Calculated properties

Calculations on the reaction O-InMe(dmp)* + H2O → O-In(OH)(dmp)* + CH4 (co-reactant's ligand exchange; following O-H* + InMe2(dmp) → O-InMe(dmp)* + CH4; the grafted In is bonded to two OH of the surface; dmp = 3-dimethylaminopropyl) on hydroxylated (110) face of rutile SnO₂ with 4.7 terminal OH and 4.7 bridging OH per nm² (in-plane supercell area 1.29 nm²) with r²SCAN+rVV10 (remark: sensitive to the slab's thickness) yield a ΔZPE‡ (transition state minus adsorbed state) of -0.16 eV, a ΔE_ZPE of the TS with respect to the separated reactants of -0.05 eV, a zero-point energy correction to the adsorption energy before reaction of 0.11 eV and a difference in zero-point energy between the separated products and the separated reactants (products minus reactants) of 0.05 eV.